titanium niobium oxide TiNb₃O₆ [P6₃22]
functional: r2SCAN+U
calculated Kane energy of the transition across the least direct gap: 0.94 eV
calculated height of the onset of absorption above the band gap: 0.06 eV
birefringence at 589 nm: 0.931
refractive index at 589 nm: 3.73

Li₂In₄Se₄S [P3̄m1]
functional: DFT-r2SCAN
calculated Kane energy of the transition across the least direct gap: 0.04 eV

Ga₈Ge₂As₈H₉Cl₈F [P3m1]
functional: DFT-r2SCAN
calculated Kane energy of the transition across the least direct gap: 0.01 eV

Ca2InO(OH)3 [R3m], gap: HSE06, wavelength: 589, thickness: 500
functional: DFT-r2SCAN
calculated Kane energy of the transition across the least direct gap: 3.12 eV

CuAlGeSiAs₄ [I4̄], gap: HSE06, wavelength: 193, thickness: 500
functional: DFT-r2SCAN
calculated Kane energy of the transition across the least direct gap: 8.10 eV

InAlTe₂I₂ [Pc]
functional: r2SCAN+rVV10
calculated Kane energy of the transition across the least direct gap: 1.76 eV

molybdenum iodide MoI₃ [Pmmn]
functional: r2SCAN+rVV10
calculated Kane energy of the transition across the least direct gap: 0.16 eV

CuNb₂HS₄ [Pmma], gap: HSE06, wavelength: 589, thickness: 30
functional: DFT-r2SCAN
calculated Kane energy of the transition across the least direct gap: 0.70 eV

Ge19S22 [Amm2]
functional: r2SCAN+D4
calculated Kane energy of the transition across the least direct gap: 1.77 eV

rubidium potassium telluride Rb₂KTe₃ [Pbam]
functional: r2SCAN+rVV10
calculated Kane energy of the transition across the least direct gap: 0.00 eV

orthorhombic CuGeO₃
functional: r2SCAN+U+rVV10
calculated Kane energy of the transition across the least direct gap: 0.00 eV
calculated height of the onset of absorption above the band gap: 0.38 eV

DySF [P4/nmm]
functional: r2SCAN+rVV10
remark: 4f levels left out
calculated Kane energy of the transition across the least direct gap: 0.00 eV

chalcopyrite AgGaTe₂
functional: r2SCAN+rVV10
calculated Kane energy of the transition across the least direct gap: 3.41 eV

rubidium hafnium oxide Rb₂HfO₃ [P2₁], gap: HSE06, wavelength: 470, thickness: 500
functional: DFT-r2SCAN
calculated Kane energy of the transition across the least direct gap: 0.00 eV

Mg2AsI6Br [P-1]
functional: DFT-r2SCAN
calculated Kane energy of the transition across the least direct gap: 0.00 eV

titanium tin oxide Ti₂SnO₆ [C2/c], gap: HSE06, wavelength: 2000, thickness: 500
functional: DFT-r2SCAN
calculated Kane energy of the transition across the least direct gap: 0.03 eV

Si₂O₃ [R3̄c], gap: HSE06, wavelength: 589, thickness: 500
functional: DFT-r2SCAN
calculated Kane energy of the transition across the least direct gap: 3.97 eV

holmium copper oxide HoCuO₃ [Pnma]
functional: r2SCAN+U
remark: 4f levels left out
calculated Kane energy of the transition across the least direct gap: 0.07 eV
calculated height of the onset of absorption above the band gap: 0.17 eV
birefringence at 589 nm: 0.879
refractive index at 589 nm: 2.48

calcium thorium oxide CaTh₂O₅ [P2₁/c]
functional: DFT-r2SCAN
calculated Kane energy of the transition across the least direct gap: 0.75 eV

tantalum vanadium oxide Ta₂V₄O₉ [P3̄c1]
functional: r2SCAN+U
calculated Kane energy of the transition across the least direct gap: 0.00 eV
calculated height of the onset of absorption above the band gap: 0.05 eV
birefringence at 589 nm: 0.071
refractive index at 589 nm: 3.07

Ag₂CdGeTe₂Se₂ [C2]
functional: DFT-r2SCAN
calculated Kane energy of the transition across the least direct gap: 1.71 eV

Cs₃Ti₂O₂Br₇ [Cmcm]
functional: DFT-r2SCAN
calculated Kane energy of the transition across the least direct gap: 0.00 eV

MgCd₃Si₄P₈ [Cc], gap: HSE06, wavelength: 589, thickness: 500
functional: DFT-r2SCAN
calculated Kane energy of the transition across the least direct gap: 0.04 eV

SiO₂ [C2/m], gap: HSE06, wavelength: 589, thickness: 500
functional: DFT-r2SCAN
calculated Kane energy of the transition across the least direct gap: 0.00 eV